## CaGe2S2 (P-3m1)
r2SCAN meta-GGA results
shear elastic modulus: 31 GPa
modulus of elasticity: 78 GPa

## Ag16Al7B8FeO32 (P1, #1)
r2SCAN meta-GGA results
shear elastic modulus: 45 GPa
modulus of elasticity: 122 GPa